First-principles data

a-InGaO (In:Ga = 1:5), O atom (neighbours Ga at 1.84 Å (which has 4 O), Ga at 1.84 Å (4 O), In at 2.26 Å (6 O)), pristine, quenched model 3, 1 eV broadening, energies calibrated against the measured ZnO peak by r2SCAN with a full core hole (remark: not checked against measurements; a learned potential made the glass) → peak cross-section of the O K-edge absorption (1st of 2 peaks) 1.27 Mb, peak cross-section of the O K-edge absorption (2nd of 2 peaks) 0.96 Mb
dimer-reconstructed Ge(100)-(2×1) surface with each dimer atom capped by one Cl, etch step (*Ge)GeCl3 + Br(g) → *Ge• + GeBrCl3(g) (Br• breaking the last Ge-Ge back bond; once the site has reacted with 2 Cl2), periodic surface cell, 1.28 nm² in area by RPBE//r2SCAN+rVV10 (remark: not checked against measurements; includes the strain of a crowded layer; without the halogen atom's spin-orbit coupling) → adsorption energy before reaction (negative if bound) -0.02 eV, reaction energy (from the separated reactants to the separated products) -4.25 eV, reaction energy (from the separated reactants to the adsorbed products, before desorption) -4.04 eV
a-GaZnO (Ga:Zn = 1:5), H atom (neighbours Zn at 1.77 Å (which has 2 O), Zn at 1.95 Å (4 O), Zn at 2.05 Å (2 O); nearest O at 2.55 and 2.73 Å) at an O vacancy with one H 2.6 Å away (charge -1; as H on metal; the missing O was bonded to 1 Ga and 2 Zn; the metals nearest to the vacant site are Zn at 1.4 Å, Zn at 1.5 Å, Zn at 1.8 Å, Ga at 2.5 Å and Zn at 2.9 Å) by HSE06 on r2SCAN geometries (remark: such values missed their lab check, which had only other elements; a learned potential made the glass; it may ionize in a larger cell; metals trap two of the electrons, and in HSE06 such forms are almost never as stable as charge +1) → quadrupole coupling C_Q of ²H 0.032 MHz, field-gradient asymmetry η 0.58
diffusion of the pair of substitutional Nb and a vacancy on Al sites along the Σ5 (210)[001] symmetric tilt grain boundary in L12 Al3Sc by DFT-PBEsol (remark: not checked against measurements) → migration barrier (along [001]) 0.79 eV, migration barrier (along [1-20]) 1.23 eV, migration barrier in the easiest direction minus the bulk's -0.52 eV, migration barrier in the easiest direction minus the bulk's, plus the segregation energy -1.77 eV
amorphous oxide with a metal composition of In:Ga:Zn = 1:3:2, O atom (bonded to 2 Ga and 2 Zn; 3.16 Å from the defect) at an O vacancy holding one H (charge +1; as H on metal; the missing O was bonded to 1 Ga and 3 Zn; nearest metals Zn at 1.9 Å, Zn at 1.9 Å, Ga at 2.4 Å, Zn at 3.0 Å and Ga at 3.4 Å) by DFT (r2SCAN) (remark: not checked against measurements; a learned potential made the glass; without the cell's charged background, about 0.2 eV higher per unit of positive charge; with the core hole its sign may differ) → initial-state O 1s binding-energy shift (relative to its element's mean in the defect-free film) 0.66 eV, initial-state O 1s binding-energy shift (relative to the same atom without the defect) -0.32 eV
4H-SiC (P63mc), Cl on C's site next to Ga on Si's site, 4H polytype, charge +2, on the C site with 4 Si at 1.89 Å and the Si site with 4 C at 1.89 to 1.90 Å, atom: C with 3 Si at 1.85 to 1.87 Å and 1 Ga at 1.93 Å, 1.9 Å from the defect by PBEsol ΔSCF on r2SCAN geometries (remark: such values missed their lab check) → core-level C 1s binding-energy shift (relative to the same site in the perfect crystal) 0.41 eV, core-level C 1s binding-energy shift (relative to the mean over C's sites in the perfect crystal) 0.44 eV
Ga DB (N_3 back-bonds) with added H, Si3N4 on polar GaN, near-interface, d = 0.6 Å into GaN, interface 1: Ga-polar GaN(0001)/Si3N4 by HISS (remark: one site in one model; a lower structure may be missing; a form with H as a separate proton is probably lower; not checked against measurements) → binding energy (positive if bound) relative to a free H atom (charge 0 before and after) 3.57 eV, binding energy (positive if bound) relative to a free H atom (Fermi level at the VBM of GaN) 0.45 eV
AlEt3 adsorbed on bare bixbyite In2O3(111), molecular adsorption, coverage 0.56 nm⁻² by r2SCAN+rVV10 (remark: at best metastable, as a reacted form is lower in r2SCAN+rVV10) → net Bader charge on the adsorbate 0.20 e, vacuum level shift on adsorption -0.12 eV
Cl_i in a-Ga-Zn-O (Ga:Zn = 1:1), site where it relaxes to chloride at q = -1, with Cl–Zn bonds of 2.34 and 2.34 Å, Fermi level at the CBM, referenced to ½Cl2 by HISS (remark: a learned potential made the glass; not checked against measurements; one site in one model) → formation energy (charge -1) -1.71 eV
amorphous oxide with a metal composition of In:Ga:Zn = 1:1:4, Zn atom (bonded to 4 O; 2.19 Å from the defect) at an O vacancy (charge +2; the missing O was bonded to 4 Zn; nearest metals Zn at 1.9 Å, Zn at 2.0 Å, Zn at 2.2 Å, Zn at 2.5 Å and Zn at 3.4 Å) by LAK on r2SCAN geometries (remark: such values missed their lab check; a learned potential made the glass; includes a lasting rearrangement of the glass) → quadrupole coupling C_Q of ⁶⁷Zn 31.7 MHz
reaction MoH2Cp2(g) + 14 H2(g) → Mo(s) + 10 CH4(g) by ωB97M-V with measured sublimation enthalpies (remark: this method missed its lab check) → reaction enthalpy at 298 K -11.38 eV
adsorbed W monomer on compressively strained Pt(111) (1.5%, biaxial) by r2SCAN+rVV10 (remark: not checked against measurements; the program warned about an electronic state) → hopping diffusion barrier in the easiest direction 0.281 eV, barrier for exchange with a surface atom 0.891 eV
m-ZrO2, Sr dopant on a Zr site (SrZr), total spin moment of 1 μB in the -1 charge state and 0 μB in the -2 charge state by hybrid DFT (HSE06) (remark: one charge is never the lowest (negative U); the host also self-traps holes; such energies were too low in their lab check) → vertical photoionization energy (hole release from charge -1) 2.75 eV
amorphous MgAl2O4 network, one N2 molecule, lowest-energy solute site in one amorphous cell, centred 2.23 Å from the nearest atom of the solute-free host, minimum solute–host separation r(N–O) = 2.39 Å by r2SCAN on r2SCAN+rVV10 geometries (remark: not checked against measurements; a learned potential made the glass; bonds of the glass change) → solution energy (from the free gas, negative if bound) 2.18 eV
antipolar orthorhombic (Pbca) ZrO2 doped with 6.25 cat.% Er, charge-compensated by oxygen vacancies on 1.56% of the O sites, epitaxially strained to the (001) plane of the polar phase at -2% biaxial strain, in its own lowest-energy orientation, single Zr30Er2O63 SQS by DFT (LDA) (remark: not checked against measurements) → energy relative to the polar Pca21 film -40.0 meV per formula unit
α-cristobalite SiO2 (101) slab, NH2 coverage 4.9 nm⁻², etch step (*O)2Si(OH)2 + H2O(g) + H2O(g) → (*O)Si(OH)3 + *OH + H2O(g) (H2O breaking the Si-O back bond, with a second H2O as the proton's relay; once the site has reacted with 1 H2O), simulation box with 1.63 nm² in-plane area by rev-vdW-DF2//r2SCAN+rVV10 (remark: not checked against measurements; a better way to the gas may need less; the surface is metastable, as it has a lower form) → desorption energy of the gaseous product 0.72 eV
elementary step *SiHCH2CHCH2 → *SiCH2CHCH2 + *H on the Ni/Si-terminated (010) facet of NiSi in the cell setting with b < a < c by r2SCAN+rVV10//rev-vdW-DF2 (remark: the same calculation in rev-vdW-DF2 missed its lab check) → activation barrier from the adsorbed reactant 0.60 eV
a single Ge adatom on W(100) by DFT-PBEsol (remark: not checked against measurements) → adsorption energy from the free atom (negative if bound) -6.487 eV
Rh (Fm-3m), randomly placed S atoms on Rh sites, 2.9 per 100 lattice sites, atoms at rest, averaged over directions by PBEsol + Kubo-Greenwood (remark: not fully relaxed) → residual resistivity 12.4 μΩ cm, residual resistivity per defect concentration 4.3 μΩ cm per % of sites
LaCl3(10-10) facet, reaction La* + 3 Cl* + iPrOH(g) → La vacancy + LaCl2(OiPr)(g) + HCl(g) at a top La atom (originally bonded to 8 Cl), periodic surface cell, 1.96 nm² in area by HSE06-D3(BJ)//r2SCAN+rVV10 (remark: r2SCAN+rVV10 missed its lab check on which materials etch) → overall reaction energy per atom removed 5.52 eV
freestanding GaN thin film with (100) surfaces and 8 cation layers derived from the Fm-3m rocksalt structure, (2×2) cell, 2 HF(ads)/36 Å² on each side by r2SCAN+rVV10 (remark: not checked against measurements; the film left that phase as it relaxed, and what it became depends on the search) → mean bond length in cation layer 1 (counted from the surface, mean of both faces) 1.942 Å, mean bond length in cation layer 2 (counted from the surface, mean of both faces) 1.965 Å, mean bond length in cation layer 3 (counted from the surface, mean of both faces) 1.964 Å, mean bond length in cation layer 4 (counted from the surface, mean of both faces) 1.964 Å
baddeleyite-type HfO2, Al-Ta pair (AlHf–TaHf), charge -1, spin 1/2, about C1 symmetry, nucleus: Hf with 7 O at 2.05 to 2.29 Å, 3.24 Å from the atom with the most spin by r2SCAN on HSE06 geometries (remark: hardly checked against measurements for such a metal; the isotropic part lacks core polarization) → isotropic ¹⁷⁷Hf hyperfine coupling a -13.5 MHz, axial ¹⁷⁷Hf hyperfine coupling b (A∥ = a + 2b) 0.98 MHz
aqueous Zn(OH)(H2O)2-SeH + HBr reaction (Zn–Se cleavage, ZnSe cluster model), microsolvated by 3 additional H2O, c(preassociated etchant) = 1 mol/L, entering ligand first adds to the metal center by r2SCAN-D4/SMD//B3LYP-D4 (remark: this method missed its lab check; includes the metal's uptake of water; the metal may hold too few waters) → Gibbs energy of the reactant complex relative to the separated reactants (25 °C) -56.0 kJ/mol, Gibbs energy of the first transition state relative to the separated reactants (Zn-Br forms, 25 °C) -43.1 kJ/mol, Gibbs energy of the intermediate relative to the separated reactants (with the bond whole and a new group other than water on the metal, 25 °C) -74.3 kJ/mol, Gibbs energy of the second transition state relative to the separated reactants (Zn-Se breaks, 25 °C) -21.3 kJ/mol, Gibbs energy of the product complex relative to the separated reactants (25 °C) -31.8 kJ/mol
the aqueous cleavage of the Ge-Si bond of GeH2(SiH3)-SiH3 (a cluster model of SiGe) by water, 6 further explicit waters, in pure water, direct path with no adduct by r2SCAN-D4/SMD//B3LYP-D4 (remark: this method missed its lab check; in ωB97M-V/SMD it lies below a neighboring minimum, so is no barrier from that side) → Gibbs energy of the second transition state relative to the separated reactants (2 H transfers, 25 °C) 163.7 kJ/mol